First-principles data

hydroxylated (111) surface of bixbyite Y₂O₃ with a bridging OH density of 3.1 nm⁻², band of the antisymmetric C-H stretch of CH3 bonded to Si (6 modes per cell) at the reacting site after the step O-H* + SiMe3(NMe2) → O-SiMe3* + HNMe2, 1.9 nm² cell; r2SCAN+rVV10 (remark: such values missed their lab check in r2SCAN+rVV10; the product may have lower forms); harmonic wavenumber of the band's lowest mode 3025 cm-1; harmonic wavenumber of the band's highest mode 3088 cm-1; harmonic wavenumber (as seen by a field normal to the surface) 3070 cm-1; harmonic wavenumber (as seen by a field parallel to the surface) 3064 cm-1
bare Mo(110) surface, band of the antisymmetric C-H stretch of CH3 bonded to Si (2 modes per cell) at the reacting site before the step F* + SiMe3* → SiMe3F (earlier: SiMe3F dissociates at its bond to F), 1.1 nm² cell; r2SCAN+rVV10 (remark: such values missed their lab check in r2SCAN+rVV10); harmonic wavenumber of the band's lowest mode 3084 cm-1; harmonic wavenumber of the band's highest mode 3111 cm-1
hydroxylated (001)-oriented monoclinic HfO₂ surface with 7.6 × 10¹⁴ bridging OH/cm², band of the bend of OH bonded to two Hf (the 2nd highest in wavenumber of 4 such; 2 modes per cell) at the reacting site before the step O-H* + (O)2HfCl2* → (O)3HfCl* + HCl (earlier: HfCl4 binds at O-H and loses Cl as HCl, then the grafted group loses Cl as HCl to another O-H; one surface proton had also moved), 1.1 nm² cell; r2SCAN+rVV10 (remark: such values missed their lab check in r2SCAN+rVV10); harmonic wavenumber of the band's lowest mode 773 cm-1; harmonic wavenumber of the band's highest mode 789 cm-1
bare Ru(0001), band of the rock of CH3 bonded to C (2 modes per cell) at the reacting site before the step Et* → CH2=CH2* + H* (earlier: Et is adsorbed alone), 1.0 nm² cell; r2SCAN+rVV10 (remark: such values missed their lab check in r2SCAN+rVV10); harmonic wavenumber of the band's lowest mode 986 cm-1; harmonic wavenumber of the band's highest mode 996 cm-1
OH-terminated α-cristobalite SiO₂(101) with 4.9 single Si-OH groups per nm², band of the rock of CH3 bonded to O (6 modes per cell) at the reacting site after the step Hf-O-H* + Ti(OMe)4 → Hf-O-Ti(OMe)3* + MeOH (earlier: HfCl4 binds at O-H and loses Cl as HCl, then H2O replaces the grafted group's Cl with OH, releasing HCl (three times)), 1.6 nm² cell; r2SCAN+rVV10 (remark: such values missed their lab check in r2SCAN+rVV10; the product may have lower forms); harmonic wavenumber of the band's lowest mode 1160 cm-1; harmonic wavenumber of the band's highest mode 1185 cm-1
hydroxylated α-Al2O3(0001), with 15.3 bridging OH per nm², band of the C-C stretch of CH bonded to two C and Ru (mixed with the bend of CH bonded to two C and Ru; the lower in wavenumber of 2 such; 2 modes per cell) at the reacting site after the step O-H* + Ru(EtCp)2 → O-Ru(EtCp)* + EtCpH, 1.4 nm² cell; r2SCAN+rVV10 (remark: such values missed their lab check in r2SCAN+rVV10; the product may have lower forms); harmonic wavenumber of the band's lowest mode 1371 cm-1; harmonic wavenumber of the band's highest mode 1403 cm-1
clean Si0.25Ge0.75(001)-2×1, band of the Si-H stretch of SiH2 bonded to C and Si (2 modes per cell) at the reacting site after the step SiH3CH3(g) → SiH2CH3* + H* (at the two atoms of one dimer (bare Si and bare Si)), 2.5 nm² cell; r2SCAN+rVV10 (remark: the product may have lower forms); harmonic wavenumber of the band's lowest mode 2167 cm-1; harmonic wavenumber of the band's highest mode 2193 cm-1; harmonic wavenumber (as seen by a field normal to the surface) 2193 cm-1; harmonic wavenumber (as seen by a field parallel to the surface) 2174 cm-1
amorphous Si₃N₄ slab bearing 4.3 NH₂ and 4.3 NH per square nanometer of surface, band of the scissor of NH2 bonded to Si (mixed with the scissor of NH2 bonded to Hf and Si; 3 modes per cell) at the reacting site after the step N-H* + HfCl4 → N-HfCl3* + HCl, 1.2 nm² cell; r2SCAN+rVV10 (remark: such values missed their lab check in r2SCAN+rVV10; one small patch, and a learned potential made the glass; the product may have lower forms); harmonic wavenumber of the band's lowest mode 1528 cm-1; harmonic wavenumber of the band's highest mode 1555 cm-1; harmonic wavenumber (as seen by a field normal to the surface) 1538 cm-1; harmonic wavenumber (as seen by a field parallel to the surface) 1533 cm-1
Ge(100)-(2×1), with one OH and one H on each dimer, and every OH on the same side of the row, band of the rock of CH3 bonded to N (mixed with the antisymmetric N-C stretch of CH3 bonded to N; the 3rd highest in wavenumber of 3 such; 6 modes per cell) at the reacting site after the step O-H* + Hf(NMe2)4 → O-Hf(NMe2)3* + HNMe2, 1.3 nm² cell; r2SCAN+rVV10 (remark: the product may have lower forms); harmonic wavenumber of the band's lowest mode 1078 cm-1; harmonic wavenumber of the band's highest mode 1115 cm-1
bare Ir(111) surface, band of the scissor of NH2 bonded to two Ir (2 modes per cell) at the reacting site after the step N2H4 → NH2* + NH2* (N2H4 dissociates at its N-N bond), 1.0 nm² cell; r2SCAN+rVV10 (remark: such values missed their lab check in r2SCAN+rVV10; the product may have lower forms); harmonic wavenumber of the band's lowest mode 1525 cm-1; harmonic wavenumber of the band's highest mode 1531 cm-1
W(110) covered by half a monolayer of O in 3-fold hollow sites with (2×1) periodicity, band of the rock of CH3 bonded to Si (the highest in wavenumber of 3 such; 3 modes per cell) at the reacting site after the step SiMe3(NMe2) → SiMe3* + NMe2*, 1.1 nm² cell; r2SCAN+rVV10 (remark: such values missed their lab check in r2SCAN+rVV10; the product may have lower forms); harmonic wavenumber of the band's lowest mode 843 cm-1; harmonic wavenumber of the band's highest mode 856 cm-1
bare Rh(111) surface, band of the bend of CH bonded to two C and Co (mixed with the skeletal bend at CH bonded to two C and Co; the 6th highest in wavenumber of 6 such; 5 modes per cell) at the reacting site after the step CoCp(CO)2 → Co(C5H5)(CO)* + CO*, 1.0 nm² cell; r2SCAN+rVV10 (remark: such values missed their lab check in r2SCAN+rVV10; the product may have lower forms); harmonic wavenumber of the band's lowest mode 833 cm-1; harmonic wavenumber of the band's highest mode 864 cm-1
AlN(10-10), with one NH2 on each top Al and one H on each top N, band of the Al-N stretch of NH2 bonded to Al (2 modes per cell) at the reacting site after the step N-H* + Hf(NMe2)4 → N-Hf(NMe2)3* + HNMe2, 0.9 nm² cell; r2SCAN+rVV10 (remark: noisy force constants; the product may have lower forms); harmonic wavenumber of the band's lowest mode 718 cm-1; harmonic wavenumber of the band's highest mode 743 cm-1
amorphous InGaZnO₄ with a surface OH density of 6.9 nm⁻², band of the umbrella of CH3 bonded to C (mixed with the wag of CH2 bonded to C and N; 2 modes per cell) at the reacting site before the step O-SiH2(NEt2)* + H2O → O-SiH2(OH)* + HNEt2 (earlier: SiH2(NEt2)2 binds at O-H and loses NEt2 as HNEt2), 1.2 nm² cell; r2SCAN+rVV10 (remark: such values missed their lab check in r2SCAN+rVV10; one small patch, and a learned potential made the glass); harmonic wavenumber of the band's lowest mode 1384 cm-1; harmonic wavenumber of the band's highest mode 1391 cm-1
otherwise H-covered Si0.5Ge0.5(001)-2×1, band of the antisymmetric deformation of GeH3 bonded to Si (4 modes per cell) at the reacting site after the step Ge2H6(g) → GeH3* + GeH3* (at the two atoms of one dimer (bare Si and bare Si)), 2.5 nm² cell; r2SCAN+rVV10 (remark: the product may have lower forms); harmonic wavenumber of the band's lowest mode 875 cm-1; harmonic wavenumber of the band's highest mode 881 cm-1
otherwise H-covered Si0.75Ge0.25(001)-2×1, band of the antisymmetric deformation of SiH3 bonded to Si (4 modes per cell) at the reacting site after the step Si2H6(g) → SiH3* + SiH3* (at the two atoms of one dimer (bare Si and bare Si)), 2.4 nm² cell; r2SCAN+rVV10 (remark: the product may have lower forms); harmonic wavenumber of the band's lowest mode 933 cm-1; harmonic wavenumber of the band's highest mode 939 cm-1